RbCO2N3 (space group Pm) by HSE06 hybrid DFT → computed least direct gap 5.08 eV, density 1.88 g/cm³, energy above competing phases 701 meV/atom
YAlTeO6 (space group P312) by HSE06 hybrid DFT → computed least direct gap 5.78 eV, computed band gap with spin-orbit coupling 5.50 eV
SbO(PO4) (space group P2_12_12_1) by HSE06 hybrid DFT → computed least direct gap 4.65 eV
strontianite (SrCO3) (space group Pnma) by HSE06+D3 → computed least direct gap 6.52 eV, density 3.88 g/cm³, energy above competing phases -452 meV/atom; vs experiment: density = 3.7 g/cm³ (strontianite, 298 K)
Zn3BeTe4 (space group P-43m) by HSE06 hybrid DFT → computed least direct gap 2.73 eV
Ba7ZrN6 (space group Pbcn) by HSE06 hybrid DFT → computed least direct gap 2.09 eV
Ba2Mg2CuP3 (space group P63/mmc) by r2SCAN+rVV10 → computed least direct gap 1.22 eV
La2NBr2F (space group Ibam) by HSE06 hybrid DFT → computed least direct gap 3.65 eV
Mg3V2O8 (space group Cmce) by HSE06 hybrid DFT → computed least direct gap 5.11 eV, density 3.51 g/cm³, energy above competing phases -21 meV/atom; vs experiment: optical gap = 3.85 eV (fundamental absorption boundary, optical absorption), density = 3.473 g/cm³ (orthorhombic, calculated crystallographic density)
Tl2Cu2SnTe4 (space group Fmm2) by HSE06 hybrid DFT → computed least direct gap 0.99 eV, density 7.33 g/cm³, energy above competing phases 10 meV/atom
rhombohedral PbNb2O6 (space group R3m) by r2SCANh → computed least direct gap 3.95 eV, computed band gap with spin-orbit coupling 3.88 eV, density 6.59 g/cm³, energy above competing phases 7 meV/atom; vs experiment: density = 6.48 g/cm³ (changbaiite)
TlPt2S3 (space group P-3m1) by HSE06 hybrid DFT → computed least direct gap 1.59 eV
Ho3ScO6 (space group R-3) by HSE06 hybrid DFT (remark: 4f levels left out) → computed least direct gap 6.09 eV
spinel CdRh2O4 by HSEsol → computed least direct gap 2.72 eV, density 7.77 g/cm³, energy above competing phases -95 meV/atom
β-Cu2V2O7 (space group C2/c) by r2SCAN meta-GGA → computed least direct gap 1.46 eV
Sr4LaO(BO3)3 (space group Cm) by HSE06 hybrid DFT → computed least direct gap 5.72 eV
KSmPdO3 (space group C2/m) by HSE06 hybrid DFT (remark: 4f levels left out) → computed least direct gap 2.68 eV
K2BaO2 (space group P-3m1) by HSE06 hybrid DFT → computed least direct gap 4.17 eV
Ba3Ca2Si2N6 (space group C2/c) by HSE06 hybrid DFT → computed least direct gap 2.77 eV
RbNaTa2O6 (space group P4/mmm) by HSE06 hybrid DFT → computed least direct gap 3.78 eV
NaAlSi2N4 (space group I-4) by HSE06 hybrid DFT → computed least direct gap 4.83 eV
In4SnSe8 (space group R3m) by HSE06 hybrid DFT → computed least direct gap 0.57 eV
Cu2SnTeS2 (space group Imm2) by HSE06 hybrid DFT → computed least direct gap 0.82 eV
Tb2Se3 (space group Pnma) by HSE06 hybrid DFT (remark: 4f levels left out) → computed least direct gap 0.96 eV